{"compound": "Co3PdSe8", "space_group": "C2/m", "method": "r2SCAN+rVV10", "plasma energy ħω_p [eV]": 3.84, "v_F,rms [×10⁵ m/s]": 4.44, "product of electrical resistivity ρ and carrier mean free path λ [×10⁻¹⁶ Ω m²]": 16.2, "minimum plasma frequency [eV]": 2.96, "Drude plasma energy (maximum over directions) [eV]": 4.30, "ρ_0λ along the best axis [×10⁻¹⁶ Ω m²]": 13.1}
{"compound": "Ba5CaAu3", "space_group": "P2/m", "method": "r²SCAN", "V/N [Å³/atom]": 47}
{"compound": "Ca2Zn2In3", "space_group": "Cmcm", "method": "r²SCAN", "hyperbolic spectral bandwidth Δ(ħω) [eV]": 0.00, "mean interband ε″ (800–2500 nm)": 34}
{"compound": "La2Pt4ZnSi3", "space_group": "P-4m2", "method": "r²SCAN", "bulk modulus [GPa]": 147}
{"compound": "Ca2Mg3Ag2", "space_group": "C2/m", "method": "r²SCAN", "density of states at the Fermi energy [per eV per atom]": 0.46}
{"compound": "YMgSn2", "space_group": "I-42m", "method": "r²SCAN", "average Bader charge of Y [e]": 1.54, "average Bader charge of Mg [e]": 1.47, "average Bader charge of Sn [e]": -1.51}
{"compound": "Ba4AlSbO8", "space_group": "Cmmm", "method": "r²SCAN", "mean Bader atomic volume of barium [Å³]": 23.0, "mean Bader atomic volume of aluminum [Å³]": 3.5, "mean Bader atomic volume of antimony [Å³]": 8.8, "mean Bader atomic volume of oxygen [Å³]": 13.8}
{"compound": "TaNiB", "space_group": "P21/m", "method": "r²SCAN", "worst-axis resistivity scaling figure of merit ρ_0 × λ [×10⁻¹⁶ Ω m²]": 49.8}